Calculated properties

rev-vdW-DF2 predicts that TaNbMoS5Se in P1 has a density of states within about 0.4 eV of the Fermi level of 0.612 states/eV per atom. DFT (r2SCAN) predicts that the CaAg2GeF8(010) surface in Cmmm (7.6 Å thick) has a surface energy of 0.1 J/m2.